Simulation summary

amorphous HfO2 with 6.7 OH per nm², reaction [C3H7O]* + Hf(NMe2)4 → NMe2* + [C3H7O]Hf(NMe2)3 (Hf(NMe2)4 = tetrakis(dimethylamido)hafnium) at a full inhibitor layer of isopropanol (bound by iPrOH + OH* → C3H7O* + H2O; 5.0 per nm²), 1.19 nm² cell, gas at 10 Pa / transition-state theory on r²SCAN+rVV10 (remark: not checked against measurements; from a constrained structure, not a true saddle; one patch of a glass that a learned potential made; the top may be a constrained point on the way into the layer; with estimated vibrations) / activation energy for reaction out of the adsorbed state from the Arrhenius equation at 250 °C 2.58 eV / log₁₀ of the Arrhenius prefactor for the surface reaction starting from the adsorbed state, in s⁻¹, at 250 °C 7.5 / log k (base 10, k in s⁻¹) for the surface reaction from the adsorbed state at 250 °C -17.3 / log10 of the reverse rate constant in s⁻¹ at 250 °C -4.8 / log10 of the reaction probability at 250 °C -30.4
amorphous SiO$_{2}$ surface bearing 4.1 OH groups per nm², reaction [C7H5O2]* + Ru(tmm)(CO)3 → [C7H5O2]Ru(tmm)(CO)2* + CO (Ru(tmm)(CO)3 = tricarbonyl(trimethylenemethane)ruthenium) at a full inhibitor layer of benzoic acid (bound by PhCOOH + OH* → C7H5O2* + H2O; 3.4 per nm²), cell footprint 1.45 nm², gas pressure set to 10 Pa / transition-state theory on HSE06-D3(BJ)//r²SCAN+rVV10 (remark: not checked against measurements; one patch of a glass that a learned potential made; the slab has a lower form; with estimated vibrations) / activation energy for reaction out of the adsorbed state from the Arrhenius equation at 250 °C 1.92 eV / log k (base 10, k in s⁻¹) for the surface reaction from the adsorbed state at 250 °C -6.6 / log10 of the reverse rate constant in s⁻¹ at 250 °C 8.1 / log10 of the reaction probability at 250 °C -19.8
bare Cu(111) slab, reaction HfCp2Me2 → HfC11H13* + CH3* (HfCp2Me2 = bis(cyclopentadienyl)dimethylhafnium) at a full inhibitor layer of pyridine (bound by pyridine → C5H4N* + ½ H2; 4.7 per nm²), cell footprint 1.48 nm², gas pressure set to 10 Pa / transition-state theory on r²SCAN+rVV10 (remark: not checked against measurements; a structure isn't fully relaxed; a surface atom is drawn up, over an unknown barrier; from a constrained structure, not a true saddle; the inhibitors move aside, over an unknown barrier; with estimated vibrations) / activation energy for reaction out of the adsorbed state from the Arrhenius equation at 250 °C 5.15 eV / log₁₀ of the Arrhenius prefactor for the surface reaction starting from the adsorbed state, in s⁻¹, at 250 °C 12.0 / log k (base 10, k in s⁻¹) for the surface reaction from the adsorbed state at 250 °C -37.5 / log10 of the reaction probability at 250 °C -50.5